Simulation summary

Q: What does GAM give for SrAgTaS4 in P21/m?
A: The computed E_g^dir is 2.504 eV.

Q: What does SOGGA give for monoclinic NiPS in P21/c (remark: doubtful: it includes the strain energy of another functional's geometry)?
A: The ΔH_f is -0.5 eV per atom.

Task: estimate the HLE16 result for Te_Mg in tetragonal MgTa2O6 in P42/mnm (1-in-4 replacement).
Answer: net spin magnetization integrated over the cell 1.996 Bohr magnetons and maximum site-projected spin moment 0.596 Bohr magnetons

Q: What does DFT (PBEsol) give for a (101) slab of tetragonal Au2ZnAt4 in I-42m (17.1 Å thick)?
A: The avg. NN distance r_NN is 2.724 angstrom, the z_max − z_min of the slab's atomic positions is 15.98 angstrom and the minimum atomic pair distance r_min is 2.669 angstrom.

Task: estimate the DFT (PBEsol) result for NaLi3O4 in Cm (remark: doubtful: the cell and its end members may not have kept one structure).
Answer: formation energy referenced to the C2/m phases of LiO and NaO 62.34 meV per atom

Task: estimate the mTASK result for a sheet of NdBr3 in Cmcm (1 layer).
Answer: net magnetic moment μ 0.8 μ_B/atom

Q: What does HISS give for Si substituting for Al in V6MoAl in Amm2 (1 in 4)?
A: The DOS near E_F (about ±0.4 eV) is 0.671 states/eV per atom.

Q: What does DFT (PBEsol) give for rhombohedral Ta2Cr3Fe in R-3m?
A: The a-axis lattice constant is 4.767 angstrom, the unit cell dimension c is 12.08 angstrom, the D_calc is 12.02 g/cc, the avg. NN distance r_NN is 2.531 angstrom and the mean separation ⟨d⟩ between chromium and its 6 closest neighbors is 2.402 angstrom.

Q: What does DFT (PBEsol) give for Si substituting for P in PNO in I212121 (1 in 12)?
A: The net spin magnetization integrated over the cell is 1 Bohr magnetons and the maximum site-projected spin moment is 0.214 Bohr magnetons.

Task: estimate the PET-OMat-S (machine-learned potential) result for a (11-20) slab of rhombohedral BaRh2Zn in R3m (8.7 Å thick).
Answer: surface energy 1.0 J/m2

Task: estimate the PBEsol+SOC result for Mn_Li (12-fold site) in rhombohedral Li8PtO6 in R-3 (with 6.25% manganese).
Answer: computed largest gap near E_F 1.286 eV and computed gap between the highest occupied and lowest unoccupied levels 1.286 eV

Task: estimate the r2SCAN meta-GGA result for Cu substituting for Ni (next to 4 Fe, 5 Ni and 3 Pt) in Fe3Co2Pt3Ni4 in Pm (1 in 8).
Answer: energy of substitution 0.3 eV

Task: estimate the BEEF-vdW result for tetragonal ZrPd2Zn2 in P4/mbm (remark: doubtful: it includes the strain energy of another functional's geometry).
Answer: ΔH_f -0.4 eV per atom

Q: What does r²SCAN+D3(BJ) give for monoclinic Hf5S7Se3 in Cm?
A: The hole effective mass (harmonic mean over directions) is 0.463 m_0.

Task: estimate the DFT-LDA result for monoclinic MnGeO3 (remark: not the ground state).
Answer: net magnetic moment μ 1.0 μ_B/atom

Q: What does PBEsol+DMFT give for neutral Cu_i in tetragonal Rb2CuF5 in P4/mmm (32-atom supercell)?
A: The largest paramagnetic-state d-shell local moment at long times is 1.844 Bohr magnetons and the max. instantaneous d moment is 1.881 Bohr magnetons.